Compound  System  Functional  Remark  Quadrupole coupling C_Q of ¹⁷O [MHz]
non-crystalline InGaZnO4  O atom (bonded to 2 In and 1 Ga; 2.86 Å from the defect) at an O vacancy holding one H (charge +1; as H on metal; the missing O was bonded to 2 Ga and 1 Zn; nearest metals Ga at 1.8 Å, Zn at 2.0 Å, Ga at 2.8 Å, In at 2.9 Å and In at 3.4 Å)  HSE06 on r2SCAN geometries  such values missed their lab check; a learned potential made the glass; includes a lasting rearrangement of the glass  5.46